Simulation summary

Calculations on Y2CoRu3 (R-3m) with r2SCAN meta-GGA yield a net magnetic moment of 0.14 μB/atom. Calculations on indium molybdenum oxide (In2MoO5) (C2/c) with r2SCAN+U yield a net magnetic moment of 0.00 μB/atom.